Calculated properties

GGA-PBEsol gives SnGe2Si3N8 in Pm (+2.4% biaxial strain in the (001) plane) a longest distance from N to its first shell of neighbours of 2.014 Å and a strain normal to the (001) plane of -1.723 %.
GGA-PBEsol predicts that gamma-TaNO (-1.6% strain applied along the [001] axis) has a longest distance from N to its first shell of neighbours of 2.186 Å and a mean transverse strain of 0.516 %.
GGA-PBEsol predicts that ZrTi3V2N6 in Pmm2, #25 (+1.6% (001) biaxial strain) has a longest distance from N to its first shell of neighbours of 2.220 Å and a strain normal to the (001) plane of -1.060 %.